DFT results

HSE06 gives CsNiO₂ [C2/m] (temperature: 300) (remark: without scattering by spins) a lattice thermal conductivity in its best direction at 300 K by the Boltzmann equation in HSE06 of 9.45 W/(m K), a mean lattice thermal conductivity with one isotope of each element at 300 K by the Boltzmann equation in HSE06 of 3.79 W/(m K), a lattice thermal conductivity along a at 300 K by the Boltzmann equation in HSE06 of 0.82 W/(m K), a lattice thermal conductivity along b at 300 K by the Boltzmann equation in HSE06 of 0.70 W/(m K) and a lattice thermal conductivity along c at 300 K by the Boltzmann equation in HSE06 of 9.45 W/(m K).
r2SCAN predicts that MgV2N3 [P63/mmc] (remark: the magnetic order is undecided) has a net magnetic moment of 0.11 μB/atom.